DFT results

(001)-oriented polar orthorhombic Hf$_{0.5}$Zr$_{0.5}$O$_2$ (space group Pca2_1) between short-circuited oxygen-terminated IrO$_2$(100) electrodes, 8 cation planes thick, ordered alloy, rutile IrO2 strained to fit the film, abrupt single-domain model, polarization counted from cubic fluorite, with 1/2 O removed for each outermost cation at its top interface, polarized away from the top interface, at the interface that the polarization points away from; r2SCAN+rVV10 (remark: not checked against measurements; the film reconstructed here); interfacial Hf–O contact density (Hf in the film, O in the electrode): 5.0 per nm²; min. contact length (film Hf to electrode O): 2.10 Å; mean contact distance between the film's hafnium and the electrode's oxygen atoms: 2.13 Å; interfacial Hf–Ir contact density (Hf in the film, Ir in the electrode): 7.6 per nm²; min. contact length (film Hf to electrode Ir): 2.76 Å; mean contact distance between the film's hafnium and the electrode's iridium atoms: 3.29 Å